First-principles data

potassium graphite (KC8) | r²SCAN | mean Bader basin volume (K): 23.7 Å³ | mean Bader basin volume (C): 10.4 Å³